Calculated properties

## PtTiF7 (space group P1)
r2SCAN+rVV10 results
ρ: 5.20 g/cm^3
energy above the convex hull of competing phases: 37 meV atom⁻¹
atomisation energy per atom: 4.52 eV per atom

## Hg2MnF6 (space group P-1)
r2SCAN+U+rVV10 results
theoretical bandgap: 1.84 eV

## RuNbO5 (space group P2/c)
r2SCAN+rVV10 results
net spin moment: 0.00 μB/atom

## Mg2TaO4 (space group Immm)
r2SCAN results
ρ: 6.12 g/cm^3
energy above the convex hull of competing phases: 266 meV atom⁻¹
atomisation energy per atom: 5.98 eV per atom

## Hf2TeSe (10-13) surface (space group P-6m2)
r2SCAN results
surface energy σ: 1.23 J m⁻²

## CoMnO4 (space group I41md)
r2SCAN results
G-modulus: 98 GPa
Young's modulus E: 261 GPa

## Ge2As2Te5 (space group P-3m1)
r2SCAN+D4 results
ρ: 6.02 g/cm^3
energy above the convex hull of competing phases: 17 meV atom⁻¹
experiment: density = 6.3 g/cm³ (trigonal, X-ray density)

## Mn2O(AsO4) (space group C2/c)
r2SCAN+U results
heat of formation: -1.81 eV per atom

## CuInO(AsO4) (space group P-1)
r2SCAN+rVV10 results
max. atomic moment: 0.70 μ_B
magnetization: 0.00 T
FM stabilisation energy against the most favourable competing order: -2 meV per magnetic atom

## magnesium carbodiimide (MgCN2) (space group Pnnm)
r2SCAN+rVV10 results
heat of formation: -0.74 eV per atom
experiment: MgCN2 (R-3m): formation enthalpy = -61 kcal/mol (298 K)

## Na3Cd4VS8 (space group P-4)
r2SCAN results
theoretical bandgap: 1.17 eV

## K2SnI6 (space group I4/m)
r2SCAN+rVV10 results
V/N: 40.4 Å³/atom